First-principles data

Al6BaRh (P4/mmm)
functional: r2SCAN
lattice constant a: 4.365 Å
lattice constant c: 8.597 Å

Ti5WZn2 (I4/mmm), Nb on the Ti site (Nb_Ti) (next to 8 Ti, 2 W and 4 Zn), substituted fraction x = 1/20
functional: r2SCAN
lattice constant a: 4.527 Å
lattice constant c: 12.48 Å
mean distance from the doped site to its 14 nearest neighbours: 2.938 Å
change in volume per atom: 0.135 %

AuF5Mg (P-1), Fe on the Mg site (Fe_Mg), substituted fraction x = 1/4
functional: HSE06
lattice constant a: 3.829 Å
lattice constant b: 5.177 Å
lattice constant c: 5.467 Å
mean distance from the doped site to its 6 nearest neighbours: 1.944 Å
change in volume per atom: 0.836 %

Nb2Pd9V (P4/mmm), Mo on the Nb site (Mo_Nb), substituted fraction x = 1/4
functional: r2SCAN
lattice constant a: 3.937 Å
lattice constant c: 11.73 Å
mean distance from the doped site to its 12 nearest neighbours: 2.786 Å
change in volume per atom: -0.350 %

D022 NbPd3 (I4/mmm), Ca on the Nb site (Ca_Nb), substituted fraction x = 1/9
functional: r2SCAN
lattice constant a: 3.924 Å
lattice constant c: 8.032 Å
mean distance from the doped site to its 12 nearest neighbours: 2.876 Å
change in volume per atom: 1.264 %

Mg2P2Pd5 (P4/mmm), Au on the Pd site (Au_Pd) (14-fold site), substituted fraction x = 1/20
functional: r2SCAN
lattice constant a: 4.048 Å
lattice constant c: 8.447 Å
mean distance from the doped site to its 14 nearest neighbours: 2.915 Å
change in volume per atom: 0.515 %

MoPt6Pd (P4/mmm), Ga substituting for Pt (next to 4 Pd and 8 Pt), 1 in 24
functional: r2SCAN
lattice constant a: 3.926 Å
lattice constant c: 7.859 Å
mean distance from the doped site to its 12 nearest neighbours: 2.779 Å
change in volume per atom: -0.199 %

stannite-type copper zinc tin sulfide
functional: PBEsol
lattice constant a: 5.379 Å
lattice constant c: 10.75 Å
measured: a = 5.427, c = 10.848 Å (kesterite, powder, X-ray diffraction)